We ran PET-MAD-S 1.6 (machine-learned potential) on LiCdPdSn (F-43m) (remark: without LO-TO splitting) and found that its highest Γ-point phonon frequency is 310 cm⁻¹.

When Ta4GeC3 (P-43m) is calculated with DFT-LDA (remark: without LO-TO splitting), the highest Γ-point phonon frequency is 700 cm⁻¹.

When MoTi7N8 (P2/m) is calculated with GFN1-xTB (tight binding) (remark: without LO-TO splitting), the highest Γ-point phonon frequency is 439 cm⁻¹.

We ran CHGNet 0.3.0 (machine-learned potential) on B2 CoFe (Pm-3m) (uniaxial ε_[110] = -3%, ε⊥ = 0) (remark: without LO-TO splitting) and found that its highest Γ-point phonon frequency is 186 cm⁻¹.

We ran PBE+D3(BJ) on ordered Mg0.5Zn0.5H2O2 (P2/m) ((100) in-plane biaxial strain of +2.4%) (remark: without LO-TO splitting) and found that its highest Γ-point phonon frequency is 3709 cm⁻¹.

We ran MACE-MPA-0 (machine-learned potential) on CsAu3O2 (P-3m1) (remark: doubtful: it relaxed to a cell whose proportions differ from the given one's by over 8%; without LO-TO splitting) and found that its highest Γ-point phonon frequency is 488 cm⁻¹.

We ran EAM (force field) on 4H-Ag (P63/mmc) (uniaxially strained by +1.5% along [1-100]) (remark: without LO-TO splitting) and found that its highest Γ-point phonon frequency is 166 cm⁻¹.

We ran PET-OMat-S (machine-learned potential) on Sc2GaN3 (Immm) (on the lattice of Sc2AlN3) (remark: without LO-TO splitting) and found that its highest Γ-point phonon frequency is 614 cm⁻¹.